We ran B2GP-PLYP-D3(BJ)//ωB97X-D3(BJ) on O atom loss from gaseous NiO2 to form NiO (remark: not checked against measurements; a ground state's spin is unsure; spin-contaminated) and found that its bond cleavage energy at 0 K is 3.22 eV.